First-principles data

At the r²SCAN level, IrGdO3 (space group #63) shows a net magnetic moment μ of 0.00 μB/atom.